First-principles data

At the BEEF-vdW on rescaled rev-vdW-DF2 geometries level, substitutional Ag at a lattice site 1.7 Å below the ferromagnetic Ni(100) surface (remark: the same calculation in rev-vdW-DF2 missed its lab check on pure metals) shows a substitution energy (Ag taken from solid Ag, Ni returned to ferromagnetic solid Ni) of 1.27 eV and a segregation energy (from the like site 5.2 Å deep, negative if this site is favored) of 0.10 eV.
According to HSE06 + one-dimensional multiphonon theory, a vacancy of Ge next to a vacancy of Ge in zinc-blende SiGe in F-43m (an ordered alloy, net spin 1 μB at charge -1 and 0 μB at charge -2) (remark: the same atoms are lower as another defect; from an extrapolated curve; such values missed their lab check badly, and real capture can be far faster) has a direct multiphonon capture cross-section at 300 K (electron capture at charge -1) of 4.2e-17 cm², a direct multiphonon capture cross-section at 150 K (electron capture at charge -1) of 7.5e-18 cm², a direct multiphonon capture cross-section at 450 K (electron capture at charge -1) of 7.7e-17 cm², a direct multiphonon capture coefficient at 300 K (electron capture at charge -1) of 8.6e-10 cm³/s and an activation energy of the capture cross-section near 300 K (electron capture at charge -1) of 0.05 eV.
At the r²SCAN with semicore states level, an O atom (bonded to 2 Ga and 1 Zn at 1.81 to 1.95 Å) in amorphous 1:4:1 indium-gallium-zinc oxide (pristine, quenched model 6) (remark: such values missed their lab check; a learned potential made the glass) shows a quadrupole coupling C_Q of ¹⁷O of 4.99 MHz.
According to r²SCAN+rVV10 with PBEsol's Born charges and ε∞, a periodically repeated stack of (001)-oriented TiO2 and HfO2 layers on a common anatase lattice (5 and 1 cation planes in turn, stress-free, space group C2, the ideal anatase cell's axes a ≤ b, single domain at 0 K and fixed strain) (remark: this method missed its lab check; functionals disagree on whether it's polar) has a lowest principal static permittivity of 22.0, a middle principal static permittivity of 164 and a highest principal static permittivity of 184.
At the r²SCAN ΔSCF on r²SCAN+rVV10 geometries level, a Cl atom (in Cl3Si; bonded to Si; one of 3 alike) of the adsorbed product of the step SiCl4 → SiCl3* + Cl* on bare Al(111) (coverage 0.91 per nm²) (remark: its lab check passed, but had no case like this; the product may have lower forms) shows a core-level Cl 2p3/2 binding energy (from the Fermi level, calibrated to one measured line) of 199.26 eV.
At the ωB97X-D3(BJ) level, the reactant complex of the gas-phase ligand exchange Ru(Me-amd)2(CO)2 + BCl3 → Ru(Me-amd)Cl(CO)2 + BCl2N(C(CH3)(NCH3))(CH3) (singlet; Me-amd: N,N'-dimethylacetamidinate) shows a Ru-N distance (bond that the reaction breaks) of 2.08 Å, a Ru-N Mayer bond order (bond that the reaction breaks) of 0.74, a B-Cl distance (bond that the reaction breaks) of 1.84 Å, a B-Cl Mayer bond order (bond that the reaction breaks) of 1.12, a Ru-Cl distance (bond that the reaction forms) of 3.64 Å and a Ru-Cl Mayer bond order (bond that the reaction forms) of 0.03.
At the DFT (PBEsol) level, wurtzite-type AlN containing Si at 6.25% of cation sites and charge-balancing cation vacancies at 2.08% of cation sites ((0001) thin film, in-plane biaxial strain -3%, one Al44Si3N48 quasirandom supercell, homogeneous ferroelectric switching along the path through the planar h-BN-like configuration) (remark: the same calculation in r2SCAN+rVV10 missed its lab check; real films switch at far lower fields) shows an intrinsic coercive field from the path's steepest slope (forward) of 46.1 MV/cm and an intrinsic coercive field from the path's steepest slope (backward) of 46.3 MV/cm.
At the r²SCAN with semicore states level, an O atom (bonded to 1 In and 3 Zn at 1.90 to 2.28 Å) in a-In-Zn-O (cation ratio In:Zn = 5:1) (pristine, quenched model 3) (remark: such values missed their lab check; a learned potential made the glass) shows a quadrupole coupling C_Q of ¹⁷O of 2.02 MHz.
According to DD-PBE0 on HSE06 geometries, N at the O position neighboring Ca at the Al position in alpha-aluminum(III) oxide (charge -1, spin 1/2, about C1 symmetry, nucleus: Al with 1 N at 1.86 Å and 5 O at 1.87 to 2.01 Å, 1.86 Å from the atom with the most spin) has a quadrupole coupling eQVzz/h of ²⁷Al of -9.50 MHz and a net spin on the atom (in its Voronoi cell) of 0.000 electrons.
At the PBEsol on rescaled r²SCAN geometries level, S trapped at a vacancy of N in TaN in P-6m2 (remark: not checked against measurements; the small cell strains the interstitial, raising its energy) shows a log10 of the vacancies per host atom needed to trap half of the S (100 °C) of -119.6, a log10 of the vacancies per host atom needed to trap half of the S (400 °C) of -66.1 and a log10 of the vacancies per host atom needed to trap half of the S (800 °C) of -41.3.
At the r²SCAN ΔSCF on r²SCAN+rVV10 geometries level, a C atom (in C2H6In; bonded to 3 H and In; C-In 2.16 Å) of the adsorbed product of the step InMe3 → InMe2* + Me* on bare (110) face of InP (surface coverage 0.68 nm⁻²) (remark: its lab check passed, but had no case like this; the product may have lower forms) shows a core-level C 1s binding energy (from the vacuum level of the adsorbate-free surface, calibrated to one measured line) of 288.67 eV.
At the r²SCAN+rVV10 with HSE06 band edges level, the Ag interstitial in orthorhombic germanium(II) selenide (remark: a lower state may be missing) shows a highest stable charge of 1 e and a lowest stable charge of -1 e.
According to r2SCAN meta-GGA, K at the Al position in Ti2AlC in #194 has a Bader charge of K of 0.44 e, a magnetic moment of K of 0 μB, a relaxation volume of 11.8 Å³, a shortest K-Ti distance of 2.97 Å, a shortest K-Al distance of 3.21 Å and a shortest K-C distance of 3.83 Å.
According to HSE06 hybrid DFT, V_C near the nitrided SiO2/4H-SiC interface on the polar faces (3.2 Å into the 4H-SiC from interface 2, the C face, (000-1), of 4H-SiC against nitrided SiO2, at a site bonded to 4 Si) (remark: one site in one model; includes a wider rearrangement of the stack; the carrier is trapped on other atoms nearby; involves a charge that breaks a bond of the interface's own; this method missed its lab check) has a vertical level above valence band of 4H-SiC (charge 0 to -1) of 3.04 eV, a relaxation energy after the vertical transition (charge 0 to -1) of 0.56 eV, a vertical level above valence band of 4H-SiC (charge -1 to 0) of 1.90 eV, a relaxation energy after the vertical transition (charge -1 to 0) of 0.58 eV and a mass-weighted displacement ΔQ between the charge states (0/-1) of 1.9 amu^½ Å.
At the r²SCAN on r²SCAN+rVV10 geometries level, intact adsorbed Ru(EtCp)2 on adsorbate-free β-Si3N4(0001) (surface coverage 0.67 nm⁻²) (remark: the surface is metastable, as it has a lower form; partly dissociated, with a bond stretched by over 18%) shows a shift of the vacuum level by the adsorbate (relative to the adsorbate-free surface) of -1.60 eV.
At the detailed balance with unit sticking on optB88-vdW//rev-vdW-DF2 level, [CH3][N]1[SiH]2[N]([CH3])[C]12[CH3] adsorbed on Ni/Si-terminated NiSi(010) (axes b < a < c) (remark: the same calculation in rev-vdW-DF2 missed its lab check on binding energies; a pose with a barely broken bond is lower; some starts fell apart, so it may be short-lived) shows a log10 of the desorption rate constant in s⁻¹ (200 °C) of -12.2, a log10 of the desorption rate constant in s⁻¹ (300 °C) of -6.3 and a log10 of the desorption rate constant in s⁻¹ (400 °C) of -2.2.
According to r2SCAN meta-GGA, Ga on As's site next to N on As's site in zinc-blende GaAs in F-43m (charge 0, Cs symmetry) (remark: the ground state's spin is unsure; another spin is lower in r2SCAN) has a mean distance from N to 4 Ga neighbours (for the defect's N, 64-site cell, one k-point) of 2.077 Å and a net spin moment of 2 μB.
According to RPBE on r²SCAN+rVV10 geometries, the CoSi2(001)/Pca2_1-Hf0.5Zr0.5O2(001)/CoSi2(001) junction in short circuit with Si termination of both electrodes (8 cation planes thick, ordered alloy, fluorite-type CoSi2 strained to fit the film, abrupt single-domain model, polarization counted from cubic fluorite, with 1 O added for each outermost cation at its top interface, polarized toward the top interface) (remark: the same calculation in HSE06 missed its lab check; the electrode is strained by up to 5.1%; an electrode reconstructed) has an electron barrier (interface that the polarization points away from) of 1.30 eV, an electron barrier (interface that the polarization points toward) of 1.02 eV, a hole barrier (interface that the polarization points away from) of 2.83 eV and a hole barrier (interface that the polarization points toward) of 3.12 eV.
At the ωB97M-V//ωB97X-D3(BJ) level, the gas-phase dissociation V(NtBu)I3⁻ → VI3⁻ + NtBu (remark: not checked against measurements; far from the other functionals; the double hybrid and the other functionals disagree) shows a dissociation energy at 0 K of 3.42 eV.
According to RPBE//rev-vdW-DF2, the reaction Ir(acac)(CO)2* → Ir(CH3C(O)CC(CH3)O)(CO)2* + H* on Ir(211) precovered with 2.2 B per nm² (1.82 nm² cell, acac: acetylacetonate) (remark: it binds differently on the clean surface) has an energy of the transition state less that on the clean surface, both relative to the gas of 0.79 eV.
At the HISS level, O-site C with added H close to the a-Al2O3/a-InGaZnO4 interface (depth in a-InGaZnO4 = 0.1 Å, relative to interface 2) (remark: one site in one model; a metastable level in HSE06; the defect moves or rebonds away from this site; includes a wider rearrangement of the stack; an unsure charge correction; its depth differs with its charge; the same calculation in HSE06 missed its lab check) shows a transition level above valence band of amorphous InGaZnO4 (+4/+3) of 1.80 eV.
According to ωB97M-V//r²SCAN+rVV10, the reaction Zr* + 4 F* + 4 Si(CH3)3(OCH3)(g) → Zr(OCH3)4(g) + 4 SiF(CH3)3(g) at the added Zr atom (originally bonded to 6 F) on β-ZrF4(100) with one ZrF4 adunit (lateral cell area of 1.54 nm²) (remark: r2SCAN+rVV10 missed its lab check on which materials etch) has an overall reaction energy per atom removed of 1.82 eV.
According to rev-vdW-DF2, gaseous Cr(C14H24N)2 (C14H24N has SMILES Cc1c(C(C)(C)C)[n-]c(C(C)(C)C)c1C) (of the crystal in space group P21/c, Z = 4 (primitive cell)) has a dipole moment of 3.02 D, a mean Cr-N bond length of 2.058 Å and a mean Cr-C bond length of 2.185 Å.
At the HSE06 on r²SCAN geometries level, interstitial C at the perfect screw dislocation in germanium (Ge) in #227 (Burgers vector 1/2⟨110⟩, line along ⟨110⟩, core structure: glide set, reconstructed with a double period, one defect per 16.1 Å of line) (remark: the same calculation in r2SCAN missed its lab check in Si; an electronic state is unsure) shows a binding energy to the dislocation (positive if they attract, Fermi level 0.17 eV above the valence band) of 2.29 eV and a binding energy to the dislocation (positive if they attract, Fermi level 0.42 eV above the valence band) of 2.44 eV.